First-principles data

| Formula | Symmetry | Functional | net magnetic moment μ [μB/atom] |
|---|---|---|---|
| La3Au4Si4 | Immm, No. 71 | DFT (r2SCAN) | 0.00 |